DFT results

When brizziite (NaSbO₃) is calculated with r2SCAN+rVV10, the static dielectric constant is 7.2.
We ran r2SCAN meta-GGA on triclinic Li₂Hg₂GeTe₅ (P1) and found that its heat of formation is -0.45 eV per atom.
We ran r2SCAN with independent particles and G0W0's gap, where absorption reaches 1 per μm on cubic K₄TaSe₄F (P4̄3m) (gap: G0W0, wavelength: 589, thickness: 500) (remark: by direct transitions alone, 0.13 eV above the indirect gap) and found that its absorption onset (α = 1 μm⁻¹) is 4.58 eV.
When tetragonal Fe₂IrPt (I4/mmm) is calculated with r2SCAN meta-GGA, the magnetization M is 0.00 Bohr magnetons per atom.
We ran r2SCAN+rVV10 on orthorhombic In₃P₂SBr (Pmn2₁) and found that its conduction-band density of states effective mass is 0.17 m_e, its electron effective mass in the lightest direction is 0.15 m_e, its maximum directional electron effective mass is 0.23 m_e, its splitting between the lowest and next conduction bands at the conduction band minimum is 0.89 eV, its m*_DOS,h is 0.85 m_e and its smallest principal effective mass of holes is 0.16 m_e.
We ran r2SCAN meta-GGA on orthorhombic NaCuHfSe₃ (Cmcm) and found that its heat of formation is -1.22 eV per atom.
We ran HSE06 hybrid DFT on cubic antiperovskite Mg₃SbN and found that its magnetization M is 0.00 Bohr magnetons per atom.
We ran r2SCAN meta-GGA on CsCl-type HoMg and found that its crystal density is 5.84 g/cm3 and its density of states at the Fermi level is 1.24 per eV per atom.
We ran r2SCAN+rVV10 with independent particles and HSE06's gap on ilmenite AgSbO₃ and found that its IPA optical dielectric constant is 4.08, its polarization anisotropy of the absorption onset is 0.64 eV, its theoretical maximum solar cell efficiency for a film 500 nm thick is 17.4 % and its linear absorption coefficient at a wavelength of 589 nm is 0.89 per μm.
When TiP-type HfP is calculated with phonons alone in r2SCAN, at 300 K, the 300 K mean free path of conduction electrons is 9.6 nm.
We ran HSE06 hybrid DFT on trigonal Zr₃PdPt₂Sn₃ (P3m1) and found that its calculated minimum direct energy gap is 1.79 eV.
When tetragonal PbCdCl₄ (I4₁/a) is calculated with r2SCAN+rVV10, the lowest zone-centre optical mode frequency is 33 cm⁻¹, the highest zone-centre vibrational frequency including the LO shift is 272 cm⁻¹ and the mean wavenumber of the polar vibrational modes is 52 cm⁻¹.